Crystal  Space group  Theory  Result
Ba6Bi3As  P21/c  r2SCAN with spin–orbit coupling  spin splitting of the valence band 0.00 meV; VB spin-splitting coefficient α 0.00 eV Å; conduction-band spin splitting 0.00 meV; coefficient α of the linear-in-k spin splitting in the conduction band 0.00 eV Å
BaAg2SiS4  I222  r2SCAN with spin–orbit coupling  spin splitting of the valence band 0.00 meV; conduction-band spin splitting 0.00 meV
Tl2SnGeCl6  Cm  r2SCAN with spin–orbit coupling  spin splitting of the valence band 28 meV; conduction-band spin splitting 54 meV; coefficient α of the linear-in-k spin splitting in the conduction band 0.31 eV Å
Na4Sr3P4  Immm  r2SCAN with spin–orbit coupling  spin splitting of the valence band 0.00 meV; VB spin-splitting coefficient α 0.00 eV Å; conduction-band spin splitting 0.00 meV; coefficient α of the linear-in-k spin splitting in the conduction band 0.00 eV Å
BaSrAsI  R3m  r2SCAN with spin–orbit coupling  spin splitting of the valence band 0.00 meV; conduction-band spin splitting 0.00 meV; coefficient α of the linear-in-k spin splitting in the conduction band 0.05 eV Å
Hf2Ni2AlBi  I-42d  r2SCAN with spin–orbit coupling  spin splitting of the valence band 0.00 meV; conduction-band spin splitting 0.00 meV; coefficient α of the linear-in-k spin splitting in the conduction band 0.17 eV Å
ZnTa4S8  F-43m  r2SCAN with spin–orbit coupling  spin splitting of the valence band 3 meV; conduction-band spin splitting 4 meV; coefficient α of the linear-in-k spin splitting in the conduction band 0.15 eV Å
SrBe2As2  P-3m1  r2SCAN with spin–orbit coupling  spin splitting of the valence band 0.00 meV; VB spin-splitting coefficient α 0.00 eV Å; conduction-band spin splitting 0.00 meV; coefficient α of the linear-in-k spin splitting in the conduction band 0.00 eV Å